Q: What does r²SCAN give for HfTi3O8 in Cm?
A: The lattice constant a is 10.55 Å, the unit-cell edge length b is 3.844 Å and the c-axis length is 7.650 Å.

Q: What does r²SCAN+rVV10 give for the (10-10) face of BaAu5 in P6/mmm (slab thickness = 12.0 Å)?
A: The calculated band-gap energy is 0.00 eV.
In the lab, bulk BaAu5 (P6/mmm) shows a band gap of 0 eV (a metal, no gap).

Q: What does GGA-PBEsol give for the (11-20) face of LaMnSbO6 in P312 (slab thickness = 10.2 Å)?
A: The magnetic moment is 0.33 μB/atom.

Q: What does LAK give for a nanosheet of SbTeCl (remark: doubtful)?
A: The ionisation energy is 5.56 eV.

Q: What does TM give for the (1 0 0) face of TlSbO4 in Cmmm (slab thickness = 13.7 Å)?
A: The vacuum work function is 7.13 eV.

Task: estimate the MVS result for Ga4B2N4AsP in Cm.
Answer: calculated band-gap energy 1.36 eV

Task: estimate the GGA-PBEsol result for SrBiCuS2Te in Cmcm.
Answer: average electron effective mass 0.30 m₀

Task: estimate the HSE06 result for the Ir_Ta defect (3-fold site) in hexagonal perovskite Ba5Ta4O15 (substituted fraction x = 1/4) (remark: doubtful: differences from other cells or methods may come from unequal k-meshes, smearings or other settings).
Answer: maximum spin magnetic moment on a single atom 0.907 μB